Crystal; Case; Functional; Cell volume per cation at the saddle point [Å^3]; Calculated band gap (at the transition state) [eV]
polar orthorhombic Hf0.5Zr0.5O2 (space group 29) with cation-site B at 6.25% and compensating O vacancies on 1.56% of the O sublattice; 0 GPa, one Hf15Zr15B2O63 quasirandom supercell, spatially uniform +P to −P switching, cross-plane oxygen motion through Pbcm; r²SCAN+rVV10; 33.06; 3.74